According to PBEsol, Ga<sub>2</sub>BP<sub>3</sub> in #156 (-2.4% uniaxial strain along [0001]) has a ΔE vs. the undeformed cell of 7.122 meV/atom and a uniaxial normal stress (compression negative) of -5.370 GPa.

According to EAM (force field), Al<sub>3</sub>CuNiCo in #156 (-0.8% biaxial strain in the (11-20) plane) has a ΔE vs. the undeformed cell of 0.978 meV/atom and a mean in-plane stress σ<sub>∥</sub> (positive = tensile) of -1.517 GPa.

According to rigid-ion Morse (force field), rock salt barium oxide in #225 (-1% biaxial strain in the (001) plane) has a ΔE vs. the undeformed cell of 2.040 meV/atom and a mean in-plane stress σ<sub>∥</sub> (positive = tensile) of -1.615 GPa.

According to r²SCAN, AuAg<sub>3</sub>Se<sub>2</sub> in #155 (-1% uniaxial strain along [11-20]) has a ΔE vs. the undeformed cell of 0.157 meV/atom and a uniaxial normal stress (compression negative) of -0.222 GPa.

According to PET-MAD-S 1.6+D3(BJ) (machine-learned potential), GaInSc<sub>2</sub>N<sub>4</sub> in #65 (+2.4% biaxial strain in the (100) plane) has a ΔE vs. the undeformed cell of 18.00 meV/atom and a mean in-plane stress σ<sub>∥</sub> (positive = tensile) of 10.43 GPa.

According to PET-OMAD-S (machine-learned potential), α′-InAg<sub>3</sub> in #221 (+1% uniaxial strain along [111], other dimensions held) has a ΔE vs. the undeformed cell of 0.720 meV/atom and a uniaxial normal stress (compression negative) of 1.358 GPa.

According to PET-OMAD-S+D3(BJ) (machine-learned potential), GaAl<sub>4</sub>N<sub>5</sub> in #71 (-3.6% biaxial strain in the (001) plane, other dimensions held) has a ΔE vs. the undeformed cell of 49.97 meV/atom and a mean in-plane stress σ<sub>∥</sub> (positive = tensile) of -29.13 GPa.

According to PBEsol, BaAl<sub>2</sub>O<sub>4</sub> (barium aluminate) in #5 (-3.6% uniaxial strain along [001]) has a ΔE vs. the undeformed cell of 6.410 meV/atom and a uniaxial normal stress (compression negative) of -3.745 GPa.